r²SCAN+rVV10 on rescaled PBEsol geometries gives the open step along [1-100] on the (0001) surface of Ru (P63/mmc) (unreconstructed, one layer high) (remark: not checked against measurements; run without spin, though a magnetic state lies lower; not resolved from the numerical error) an A in the step energy per length β(w) = β0 + A/w² (w = terrace width) of 227 meV Å.
GGA-PBEsol gives the step edge parallel to [011] between (100) terraces of rhodium (Rh) (No. 225) (1 ML high, unreconstructed) (remark: not checked against measurements; fitted to a few narrow terraces) an A in the step energy per length β(w) = β0 + A/w² (w = terrace width) of 163 meV Å.